Calculated properties

Si vacancy with added 2 H near the interface of SiO2 on the polar faces of 4H-SiC, 3.2 Å from the SiO2/4H-SiC(0001) Si-face interface (interface 1), on the 4H-SiC side by TASK (remark: one site in one model; the same calculation in HSE06 missed its lab check) => ε(-1/-2) − E_VBM, 4H-SiC 1.68 eV
F diffusion along the Σ5(210)[001] STGB in fcc Al by RPBE (remark: the same calculation in r2SCAN missed its lab check) => Em of the F–vacancy complex on Al sites, ∥ [001] 0.61 eV, Em of the F–vacancy complex on Al sites, ∥ [1-20] 0.61 eV, activation energy for migration of interstitial F along [001] 0.15 eV, activation energy for migration of interstitial F along [1-20] 0.32 eV
Si-Si bond oxidation in an aqueous medium with ClO⁻ as the oxidant (silicon represented by a SiH2(SiH3)-SiH3 cluster), 3 additional explicit water molecules, 1 M etchant, stepwise oxidation by ωB97M-V/C-PCM//B3LYP-D4 (remark: this method missed its lab check) => Gibbs free energy of activation ΔG‡ at 25 °C for the greatest climb from the reactants or any previously reached minimum 59.1 kJ mol⁻¹, log10 of the per-bond transition state theory rate in s⁻¹ at 25 °C in 1 M etchant 2.4
Al(acac)(CH3)* → Al(CH3)* + acac* on the Al/Rh-terminated RhAl(110) surface, acac: acetylacetonate by r2SCAN+rVV10//rev-vdW-DF2 (remark: this method puts whole depositions too far uphill) => reaction energy relative to isolated adsorbed species, without coadsorbate interactions 0.91 eV
gas-phase ion-pair formation e⁻ + Ru(dmbd)(CO) → Ru(dmbd)⁻ + CO⁺ + e⁻, dmbd: 2,3-dimethylbutadiene by PBE0-D3(BJ)//ωB97X-D3(BJ) (remark: not checked against measurements) => thermodynamic threshold (T = 0 K) 16.04 eV
monoclinic hafnium dioxide, (La_Hf + H_i) complex, spin magnetic moments of 0 and 1 μB in charge states 0 and -1, respectively by DD-r2SCAN (remark: one charge is never the lowest (negative U); the host also self-traps holes; such values missed their lab check) => vertical PL energy, valence band hole captured by the defect at q = -1 5.02 eV
Mg on Ga's site near the interface of amorphous Al2O3 on amorphous InGaZnO4, 2.3 Å into the amorphous InGaZnO4 from interface 1 by HSE06 hybrid DFT (remark: one site in one model; a metastable level; the glass itself may hold the carrier; includes a wider rearrangement of the stack; this method missed its lab check) => Et − Ev (+1/0), a-InGaZnO4 2.10 eV
gaseous BeI2, name: beryllium diiodide by ωB97X-D3(BJ) => Be Hirshfeld charge 0.26 e, Hirshfeld charge on each I atom -0.13 e
3C-carborundum, C_i, most stable configuration of each charge state by HSE06 hybrid DFT (remark: not checked against measurements) => algebraically smallest eigenvalue of Pij, the elastic dipole tensor, in the +1 charge state with EF at the valence-band edge (positive if the crystal expands) 8.6 eV, elastic dipole tensor, middle principal component, q = +1, EF at VBM, positive if the defect expands the lattice 18.4 eV, maximum eigenvalue of the elastic dipole tensor Pij for q = +1 and EF = E_VBM (positive = expansive) 24.2 eV
the gas-phase dissociative ionization e⁻ + CHFBrI → CFBrI⁺ + H + 2 e⁻ by CCSD(T)//ωB97X-D3(BJ) => thermodynamic threshold (T = 0 K) 11.87 eV
a-In–Ga–Zn–O with cation ratio In:Ga:Zn = 2:1:2, O atom (bonded to 2 In and 1 Zn at 2.15 to 2.16 Å), sample 3, generated by quenching, no defect introduced by r2SCAN meta-GGA (remark: such values missed their lab check; a learned potential made the glass) => oxygen-17 quadrupolar coupling C_Q 2.96 MHz, quadrupolar asymmetry parameter ηQ 0.24
β-Ga2O3 (C2/m), interstitial Cu, charge +1 by r2SCAN + T-matrix (remark: not checked against measurements; the defect's scattering is probably a little low; a weak resonance can come from the cell's size) => frequency of resonant phonon scattering 1.9 THz
gas-phase reaction GaFCl2 → GaFCl + Cl by a collision-limit estimate on r2SCAN-D4//PBE0-D3(BJ) (remark: not checked against measurements) => log₁₀ of the upper-bound high-pressure-limit rate coefficient in s⁻¹ at 200 °C -26.6, log₁₀ of the upper-bound high-pressure-limit rate coefficient in s⁻¹ at 300 °C -19.0, log₁₀ of the upper-bound high-pressure-limit rate coefficient in s⁻¹ at 400 °C -13.7
hydroxylated α-Al2O3(0001) with a bridging OH density of 15.3 nm⁻², band of the O-H stretch of hydrogen-bonded OH bonded to two Al (the higher in wavenumber of 2 such; one mode per cell) at the reacting site after the step O-H* + Hf(MeCp)2Me(OMe) → O-Hf(MeCp)2(OMe)* + CH4, 1.4 nm² supercell by DFT (PBEsol) (remark: not checked against measurements; the product may have lower forms) => absolute IR intensity A per cell (E-field perpendicular to the surface) 180 km/mol
substrate-free film of 6 cation layers cut parallel to (10-10) from a wurtzite-type GaN crystal (P63mc), pristine surfaces, 2D lattice optimized, areas of the initial as-cut cell by r2SCAN+rVV10 (remark: not checked against measurements) => cation-plane spacing d(1–2), numbered from the outermost plane, mean of top and bottom 2.672 Å, cation-plane spacing d(2–3), numbered from the outermost plane, mean of top and bottom 2.734 Å, cation-plane spacing d(3–4), numbered from the outermost plane, mean of top and bottom 2.740 Å
H-covered Si(001)-2×1, with one P atom in the nearest like top site that isn't bonded to the site, reaction H* + H* → H2(g) (recombinative desorption) at neighbouring atoms of two dimers in one row (Si-H and Si-H), no H on P, 2.36 nm² cell by transition-state theory on RPBE//r2SCAN+rVV10 (remark: r2SCAN+rVV10 missed its lab check on barriers) => log k (base 10, s⁻¹), 400 °C -1.7, log k (base 10, s⁻¹), 600 °C 1.9, log k (base 10, s⁻¹), 800 °C 4.2, log k (base 10, s⁻¹), 1000 °C 5.8
a-In–Ga–Zn–O with cation ratio In:Ga:Zn = 4:1:1, In atom (neighbours O at 2.06, 2.10, 2.10, 2.11 and 2.45 Å; nearest metal Ga at 3.01 Å; 2.39 Å from the defect) at an O vacancy (charge +2; the missing O was bonded to 3 In and 1 Ga; nearest metals In at 2.2 Å, In at 2.3 Å, In at 2.4 Å, Ga at 2.4 Å and In at 3.1 Å) by HSE06 on r2SCAN geometries (remark: such values missed their lab check, which had only other elements; a learned potential made the glass) => ¹¹⁵In nuclear quadrupole coupling constant (C_Q) 237 MHz, quadrupolar asymmetry parameter ηQ 0.48
Pca2₁ ZrO2 with 6.25% Y on cation sites, compensated by vacancies on 1.56% of O sites, film orientation (001), biaxial strain -2%, one Zr30Y2O63 SQS, switching path: uniform, via tetragonal by DFT-LDA (remark: the same calculation in r2SCAN+rVV10 missed its lab check; real films switch at far lower fields) => forward intrinsic coercive field (maximum-slope estimate from the switching path) 10.2 MV/cm, backward intrinsic coercive field (maximum-slope estimate from the switching path) 9.7 MV/cm
gaseous SiPh(OMe)2, name: dimethoxo(phenyl)silicon by binary-encounter-Bethe (BEB) theory on Hartree-Fock orbitals with an ωB97M-V threshold (remark: not checked against measurements) => electron-impact total ionization cross section (TICS) at 50 eV 21.9 Å², electron-impact total ionization cross section (TICS) at 70 eV 23.5 Å², electron-impact total ionization cross section (TICS) at 100 eV 23.1 Å², electron-impact total ionization cross section (TICS) at 200 eV 18.5 Å², electron-impact total ionization cross section (TICS) at 500 eV 11.0 Å², electron-impact total ionization cross section (TICS) at 1000 eV 6.68 Å²
a single Co adatom on monolayer WS2 by transition-state theory on rev-vdW-DF2 with r2SCAN+rVV10's prefactor (remark: the same calculation in r2SCAN+rVV10 missed its lab check on barriers) => adatom hop rate per path along the easy diffusion direction at 25 °C 0.0036 s⁻¹, adatom hop rate per path along the easy diffusion direction at 100 °C 3.9 s⁻¹, adatom hop rate per path along the easy diffusion direction at 250 °C 12000 s⁻¹, adatom hop rate per path along the easy diffusion direction at 400 °C 970000 s⁻¹
gaseous CuF(dmap)⁻, singlet, anion of: (1-dimethylamino-2-propoxo)fluorocopper by ωB97X-D3(BJ) => Cu-F internuclear distance 1.844 Å, Cu-O internuclear distance 1.874 Å, Cu-N internuclear distance 2.616 Å, angle subtended at Cu by F and N 104 degrees, angle subtended at Cu by F and O 177 degrees, angle subtended at Cu by N and O 79 degrees
hydrogen atom replacing selenium in a free-standing GaSe monolayer by HSE06 hybrid DFT (remark: such values missed their lab check) => (1+/0) defect level above the top of the valence band 1.43 eV, donor ionization energy (1+/0) 1.41 eV, (+1/0) transition level referenced to vacuum -4.88 eV, acceptor ionization energy (0/1-) 1.58 eV, (0/1-) defect level below the bottom of the conduction band 1.27 eV, (0/-1) transition level referenced to vacuum -4.74 eV
a-TiO2 slab with 4.1 surface OH per nm², reaction O-H* + HfCl4 → O-HfCl3* + HCl at a full inhibitor layer of 3-hexyne (bound by hexyne + H* → C6H11*; 2.7 per nm²), less one molecule per cell,, 1.46 nm² surface unit cell by HSE06-D3(BJ)//r2SCAN+rVV10 (remark: not checked against measurements; an unconfirmed saddle; one patch of a glass that a learned potential made) => ETS relative to the separated reactants -1.35 eV, reaction barrier from the adsorbed state 1.07 eV, shift of the transition-state energy by the inhibitor, inhibited less uninhibited surface, each at its best site 0.32 eV
the gas-phase reaction [CH3][N]1[SiH]2[N]([CH3])[C]12[CH3] → [CH3][N]1[Si]2[N]([CH3])[C]12[CH3] + H by PBE0-D3(BJ) (remark: not checked against measurements) => ΔH_rxn at 298 K 287.5 kJ mol⁻¹, ΔrS(298 K, 1 bar) 112 J/(mol K)